When Rh2MgCaN2 (P4/mmm, #123) is calculated with optB86b-vdW, the density of states within about 0.4 eV of the Fermi level is 0.505 states/eV per atom. We ran DFT (r2SCAN) on La3LuNa4O4 (I4mm) and found that its density of states within about 0.4 eV of the Fermi level is 0.401 states/eV per atom. We ran DFT (r2SCAN) on InZrMg2 (C2/m, #12) and found that its density of states within about 0.4 eV of the Fermi level is 0.441 states/eV per atom and its highest zone-centre vibration of the computed cell is 289.1 cm⁻¹. When Ru5Ta (Amm2, #38) is calculated with AM05, the density of states within about 0.4 eV of the Fermi level is 0.984 states/eV per atom. We ran r²SCAN+SOC on LaCuSi3 (Fmm2) and found that its density of states within about 0.4 eV of the Fermi level is 0.361 states/eV per atom. We ran hybrid DFT (HSE06) on MnY2ZnMg2 (I4mm, #107) and found that its density of states within about 0.4 eV of the Fermi level is 0.486 states/eV per atom, its spin polarisation near the Fermi level is -26.74 % and its largest spin moment on one atom is 4.602 μB. We ran WC on Ga6PtNiCo4 (I4/mmm, #139) (at 15 GPa) and found that its density of states within about 0.4 eV of the Fermi level is 0.399 states/eV per atom. We ran DFT-LDA on Au4La (I4/mmm, #139) and found that its density of states within about 0.4 eV of the Fermi level is 0.381 states/eV per atom. We ran SOGGA on InAuAgY3 (I4/mmm, #139) and found that its density of states within about 0.4 eV of the Fermi level is 0.755 states/eV per atom and its energy of mixing from Y3Ag2In and Y3Au2In in the P4/mmm structure is -3.211 meV/atom. When NbTa2Si2 (P4/mbm, #127) is calculated with r²SCAN+D3(BJ), the density of states within about 0.4 eV of the Fermi level is 0.505 states/eV per atom and the energy of mixing from Nb3Si2 and Ta3Si2 in the P4/mbm structure is 17.31 meV/atom. When FeRh2Sn (I4/mmm) is calculated with PBEsol+SOC (remark: not the ground state), the density of states within about 0.4 eV of the Fermi level is 1.259 states/eV per atom, the largest spin moment on one atom is 3.057 μB and the largest orbital moment on one atom, in size is 0.129 μB. When ZrSe (P4/nmm, #129) is calculated with hybrid DFT (HSE06), the density of states within about 0.4 eV of the Fermi level is 0.476 states/eV per atom and the highest zone-centre vibration of the computed cell is 239.8 cm⁻¹. When Ga3Rh6Zr2Hf (Immm, #71) is calculated with DFT (PBEsol), the density of states within about 0.4 eV of the Fermi level is 0.306 states/eV per atom, the shear modulus (Hill average) is 76.73 GPa, the Young's modulus (Hill average) is 204.6 GPa, the highest zone-centre vibration of the computed cell is 226.0 cm⁻¹, the energy of mixing from HfRh2Ga and ZrRh2Ga in the I4/mmm structure is -0.156 meV/atom and the Poisson's ratio (Hill average) is 0.333. We ran optB86b-vdW on D019 Ir3Mo and found that its density of states within about 0.4 eV of the Fermi level is 0.662 states/eV per atom. When Cu3HfSe2S2 (Cmm2, #35) is calculated with DFT (PBEsol), the density of states within about 0.4 eV of the Fermi level is 0.670 states/eV per atom, the shear modulus (Hill average) is 18.19 GPa, the Young's modulus (Hill average) is 46.80 GPa, the highest zone-centre vibration of the computed cell is 374.3 cm⁻¹, the energy of mixing from HfCu3S4 and HfCu3Se4 in the P-43m structure is -4.879 meV/atom and the Poisson's ratio (Hill average) is 0.286. When ordered TlSi0.25Ge0.75P (Cm, #8) is calculated with rMS-RPBEl, the density of states within about 0.4 eV of the Fermi level is 0.051 states/eV per atom.